Calculated properties

With rev-vdW-DF2, we obtain for TaSnPtS6 (space group P3m1) a V/N of 20 Å3/atom. Calculations on a free-standing 2D crystal of NbWTe4 with PW91 yield a work function Φ of 4.9 eV. Calculations on GaAs (gallium arsenide) (biaxial ε∥ = -3%, (001) plane) with MACE-MPA-0 (machine-learned potential) yield an E_strained − E_unstrained of 12.25 meV/atom and an average in-plane stress (tensile positive) of -2.827 GPa. With LDA, we obtain for a sheet of HfSe2 an IP of 5.6 eV. Calculations on Nd5Mn14B10 (space group No. 69) with GGA-PBE yield a length of lattice vector a of 5.292 angstrom, a lattice constant b of 9.335 angstrom and a cell parameter along the c axis of 29.31 angstrom. Calculations on ordered Ga0.2Al0.8P0.4Sb0.6 (space group No. 160) (biaxial ε∥ = -0.75%, (10-10) plane) with GGA-PBEsol (remark: doubtful: the gap is so narrow that the bands may be crossed or inverted) yield a calculated electronic band gap of 0.1 eV. With PW91, we obtain for ordered Hg0.5Zn0.5S (space group No. 156) (+0.8% [0001] uniaxial strain) a V/N of 23 Å3/atom. Calculations on Cd5ZnS5Se (space group P2) (-3% uniaxial strain along [001]) with LDA yield an effective mass of electrons of 0.09 m0. Calculations on cubic perovskite cesium magnesium fluoride with LDA yield a ν (Hill average) of 0.262, a longitudinal sound velocity vl (polycrystalline) of 5.526 km/s, a polycrystalline transverse sound velocity of 3.139 km/s and an elastic Debye temperature θD of 433.6 K. Calculations on w-boron nitride with TPSS yield a calculated electronic band gap of 5.3 eV. In the lab, BN (hexagonal, P63/mmc) shows a band gap of 6.4 eV (approximate). With r²SCAN+rVV10, we obtain for TiMoSe4 (space group No. 51) (pressurized to 3 GPa) a density of states within about 0.4 eV of the Fermi energy of 0.517 states/eV per atom. Calculations on CrF2 (chromium(II) fluoride) (space group No. 14) with r²SCAN+rVV10 yield a largest atomic spin magnetic moment of 3.088 μ_B. Measurements on it find an ordered moment of 3.96 μB (for Cr, 4.2 K). Calculations on ilmenite-type manganese metagermanate (uniaxial ε_[0001] = -3.6%, ε⊥ = 0) with SevenNet-l3i5 (machine-learned potential) yield an E_strained − E_unstrained of 11.40 meV/atom and a uniaxial tensile stress (negative in compression) of -9.454 GPa. Calculations on IrCo (space group No. 166) (+2.4% [0001] uniaxial strain) with GGA-PBEsol yield a V/N of 13 Å3/atom. Calculations on ferruccite (NaBF4) (space group Cmcm) (+0.5% biaxial strain in the (100) plane) with HSE06@PBE yield a calculated electronic band gap of 10.3 eV. With PBE+D3(BJ), we obtain for ordered SnSSe0.5Te0.5 (space group No. 156) (P3m1-type order, 10% pairs of dissimilar atoms) a ΔEf of -0.3 eV per atom.